DFT results

transition-state theory on rev-vdW-DF2//r2SCAN+rVV10 run on bare TiN(100), reaction MoO2Cl2 → MoO2Cl* + Cl* (dissociative adsorption), 1.16 nm² cell (remark: r2SCAN+rVV10 missed its lab check on barriers) finished: lg(k/s⁻¹), adsorbed state → TS, at 100 °C = 0.9, lg(k/s⁻¹), adsorbed state → TS, at 200 °C = 3.4, lg(k/s⁻¹), adsorbed state → TS, at 300 °C = 5.0, lg(k/s⁻¹), adsorbed state → TS, at 400 °C = 6.1